Simulation summary

| Formula | Symmetry | System | Theory | Calculated Eg [eV] | experimental value |
|---|---|---|---|---|---|
| rhombohedral Ba2MgB2O6 | R-3m | - | TASK | 6.64 | - |
| trigonal Ca3Zn3S5Se | P3m1 | - | hybrid DFT (HSE06) | 2.71 | - |
| IrRhCdGa | F-43m | - | hybrid DFT (HSE06) | 0.00 | - |
| tetragonal Ti4RhAu3 | I4/mmm | - | DFT (r2SCAN) | 0.00 | - |
| cubic Au6BSn2 | Fm-3m | on the lattice of Ni6BSn2 | BLYP | 0.00 | - |
| Zn4Pb2Se4TeS | Cm | - | DFT-PBEsol | 1.07 | - |
| cubic ZrNbV4 | F-43m | on the lattice of TaNbV4 | hybrid DFT (HSE06) | 0.00 | - |
| trigonal W3NbC2Si2 | P3m1 | - | hybrid DFT (HSE06) | 0.00 | - |
| rock-salt lead telluride | Fm-3m | +2.25% uniaxial strain along [110], other dimensions held | hybrid DFT (HSE06) | 1.14 | unstrained PbTe (cubic, Fm-3m): band gap 0.31 eV (298 K) |
| tetragonal ordered ZnGe0.5Si0.5N2 | I-42m | -3% uniaxial strain along [001] | hybrid DFT (HSE06) | 3.33 | - |
| In3Ga2P2Sb3 | R3m | - | hybrid DFT (HSE06) | 0.00 | - |
| rhombohedral Ga3AlBP5 | R3m | -2.25% uniaxial strain along [11-20] | hybrid DFT (HSE06) | 1.47 | - |
| tetragonal potassium orthovanadate | I-42m | - | DFT (r2SCAN) | 4.19 | - |
| rhombohedral RaAl2Br6 | R3 | - | rVV10 | 3.27 | - |
| orthorhombic Ca2Mg2AsS2Cl | Imm2 | on the lattice of Ca2Mg2AsSe2Cl | DFT (LDA) | 1.28 | - |
| triclinic ordered Si0.75Ge0.25TeI | P1 | - | DFT (LDA) | 0.63 | - |